Simulation summary

HSE06 run on W₂MoGe₃Si₃ (110) in I4mm, No. 107, 9.2 Å thick film finished: D(E) averaged from about 0.2 eV below to about 0.2 eV above E_F = 0.360 states/eV per atom
vdW-DF run on Ni₄ZnO₅ in Immm, No. 71 (remark: not the ground state) finished: D(E) averaged from about 0.2 eV below to about 0.2 eV above E_F = 0.357 states/eV per atom, spin polarization near E_F = 9.10 %, maximum local spin moment = 1.528 Bohr magnetons
PBEsol run on LaHfRh₂ (110) in P4/mmm, No. 123, 6.9 Å thick film finished: D(E) averaged from about 0.2 eV below to about 0.2 eV above E_F = 0.726 states/eV per atom
r2SCAN run on PtSeTe in P3̄m1, No. 164 finished: D(E) averaged from about 0.2 eV below to about 0.2 eV above E_F = 0.318 states/eV per atom
r2SCAN run on ZrTaIr₂ (110) in P4/mmm, No. 123, 4.2 Å thick film finished: D(E) averaged from about 0.2 eV below to about 0.2 eV above E_F = 0.975 states/eV per atom
HSE06 run on MgLaSi₂ (110) in I4₁/amd, No. 141, 6.0 Å thick film finished: D(E) averaged from about 0.2 eV below to about 0.2 eV above E_F = 0.424 states/eV per atom
PBEsol run on Fe3Co2Pt4Ni in Pmm2, (110) surface, 4.3 Å film finished: D(E) averaged from about 0.2 eV below to about 0.2 eV above E_F = 1.064 states/eV per atom, spin polarization near E_F = -59.90 %, maximum local spin moment = 3.066 Bohr magnetons
LDA run on Y3PdZn3Si2 in P-62m, (10-10) surface, 5.9 Å film finished: D(E) averaged from about 0.2 eV below to about 0.2 eV above E_F = 0.601 states/eV per atom
BEEF-vdW run on vanadium (V), film with its surfaces parallel to the (0001) planes, ca. 11 Å thick, outermost vanadium exchanged for titanium finished: D(E) averaged from about 0.2 eV below to about 0.2 eV above E_F = 1.676 states/eV per atom
BEEF-vdW run on HfNi₆Ge₆ (101̄1) in P6/mmm, No. 191, 11.4 Å thick film finished: D(E) averaged from about 0.2 eV below to about 0.2 eV above E_F = 0.726 states/eV per atom
PBEsol run on SrNiCuSi in R3m finished: D(E) averaged from about 0.2 eV below to about 0.2 eV above E_F = 0.456 states/eV per atom, mean carrier speed at the Fermi energy = 5.616 10⁵ m/s, arithmetic mean of the Voigt and Reuss shear moduli = 36.90 GPa, VRH-averaged elastic modulus E = 95.62 GPa, elastic constant C11 = 190.4 GPa, elastic constant C12 = 64.86 GPa
r2SCAN run on Sn2GeSi in Ama2 finished: D(E) averaged from about 0.2 eV below to about 0.2 eV above E_F = 0.063 states/eV per atom